- a-InGaZnO4 obtained at a quenching rate of 3 K ps⁻¹, Zn atom (bonded to 4 O and 1 H; to 4 O without the defect; 1.77 Å from the defect) at an O vacancy holding one H (charge +1; as H on metal; the missing O was bonded to 1 In, 1 Ga and 2 Zn; nearest metals Zn at 1.7 Å, Zn at 1.8 Å, Ga at 2.1 Å, In at 3.0 Å and Zn at 3.2 Å): HSE06 on r²SCAN geometries (remark: such values missed their lab check; a learned potential made the glass; includes a lasting rearrangement of the glass; the sign means little, as η is near 1) zinc-67 quadrupolar coupling C_Q 10.9 MHz